Crystal  Symmetry  System  Theory  Remark  γ_surf [J m⁻²]
LiBe₂NOF₆  P3₁21  (01-11) face  r2SCAN+D3  may be polar  0.47